DFT results

[DFT (LDA)] Hf3Ti2C2N3 in Imm2, orthorhombic, (010)-oriented surface, 6.7 Å thick layer: density of states within about 0.2 eV of the Fermi level = 0.285 states/eV per atom
[r2SCAN+SOC] CsZnAs in P-6m2, hexagonal: volume = 31 Å³/atom
[DFT-PBEsol] NaBi2TaO6 in R3, rhombohedral, neutral Ta antisite on the Na site (Ta_Na), 40-atom host supercell, chemical potentials taken from the elemental phases: defect formation energy = 2.0 eV
[PET-OMat-S+D3(BJ) (machine-learned potential)] Ga4AlAs5 in I-4m2, Ge substituting for As (site 1 of 3), 1 in 15: substitution energy = 1.2 eV
[DFT (LDA)] NaScP2S6 in Fdd2, orthorhombic, Hf at the Sc position (Hf_Sc), sublattice concentration 1/4: net spin moment of the cell = 0.970 μB, largest spin moment on one atom = 0.403 μB
[DFT (r2SCAN)] Ca2Ag3In2 in C2/m, monoclinic, (100)-oriented surface, 5.1 Å thick layer: surface energy = 0.7 J/m2
[r2SCAN+SOC] Ag3Cu7 in P4mm, tetragonal, (110)-oriented surface, 3.9 Å thick layer: work function = 4.6 eV
[SevenNet-0 (machine-learned potential)] Li3Hg2In3Se6S2 in P1, triclinic: transverse speed of sound in a polycrystal = 1.579 km/s, elastic Debye temperature = 175.6 K